Calculated properties

formula & space group & case & functional & remark & result & experimental value \\
\hline
cubic sodium strontium iron oxide NaSrFe₂O₆ & Fm3̄m, #225 & transition: Curie & PBE force theorem & - & paramagnetic Curie temperature θ_p (force theorem) 508 K; force-theorem magnon bandwidth 148 meV; magnon stiffness calculated with the force theorem 236 meV Å² & - \\
triclinic lithium copper titanium bromide LiCuTiBr₆ & P1, #1 & - & r2SCAN+rVV10 & - & E_form -1.20 eV atom⁻¹ & - \\
monoclinic lithium gallium chromium oxide Li₄GaCr₃O₈ & P2/m, #10 & - & r2SCAN+U & - & volume 8.8 Å^3/atom & - \\
Ca3U2O9 & C2/c & - & r2SCAN+rVV10 & - & volume 15.0 Å^3/atom & - \\
tetragonal PbNa₂P₄O₁₂ & P4/nbm, #125 & - & HSE06 hybrid DFT & - & net spin moment 0.00 μB/atom & - \\
Zr2Mn3Co3Ir2 & R-3m & - & r2SCAN meta-GGA & - & theoretical density 10.34 g/cm³; cohesive energy E_c 5.40 eV atom⁻¹; total density of states (TDOS) at E_F 0.33 per eV per atom & - \\
rhombohedral manganese indium carbide Mn₃InC & R3̄m, #166 & - & DFT (PBE) & - & E_form 0.04 eV atom⁻¹ & - \\
SrCuSi2O6 & P-1 & - & r2SCAN meta-GGA & - & calculated E_g^dir 2.01 eV & - \\
tetragonal intermetallic GdGaAl₃ & I4mm, #107 & - & r2SCAN meta-GGA & - & maximum magnetic moment on an individual atom 7.19 Bohr magnetons; volume magnetization μ_0M 0.00 T; abs(P(E_F)) 0.0 %; energy of the lowest non-ferromagnetic order relative to the ferromagnetic state -25 meV per magnetic atom & - \\
quadruple perovskite Mn₄Cu₃CaO₁₂ & Im3̄, #204 & - & r2SCAN+U & - & bulk modulus B 220 GPa & - \\
tetragonal LiCl·6H₂O & I4̄, #82 & - & r2SCAN+D3 & - & theoretical density 1.72 g/cm³; decomposition energy ΔE_d (compound minus competing phases) 35 meV per atom & - \\
rhombohedral lutetium zirconium oxide Lu₄Zr₃O₁₂ & R3, #146 & - & r2SCAN meta-GGA & - & net spin moment 0.00 μB/atom & - \\
tetragonal europium bismuth oxide Eu₄Bi₂O & I4/mmm, #139 & - & r2SCAN meta-GGA & the magnetic order is undecided & maximum magnetic moment on an individual atom 6.84 Bohr magnetons; volume magnetization μ_0M 1.58 T; abs(P(E_F)) 100 %; energy of the lowest non-ferromagnetic order relative to the ferromagnetic state 2 meV per magnetic atom & - \\
Mn2OSe & I-42d & - & BEEF-vdW & - & maximum magnetic moment on an individual atom 3.73 Bohr magnetons; volume magnetization μ_0M 0.00 T; energy of the lowest non-ferromagnetic order relative to the ferromagnetic state -278 meV per magnetic atom & - \\
hexagonal dysprosium trihydroxide (Dy(OH)₃) & P6₃/m, #176 & - & HSE06 hybrid DFT & 4f levels left out & calculated E_g^dir 6.01 eV & - \\
orthorhombic silver sesquioxide (Ag₂O₃) & Fdd2, #43 & - & DFT (PBE) & - & E_form 0.03 eV atom⁻¹ & formation enthalpy 33.9 kJ/mol (298 K) \\